Simulation summary

According to r2SCAN meta-GGA, Ge₄SSe₃ (Pmn2₁) has a mean electron effective mass of 0.45 electron masses.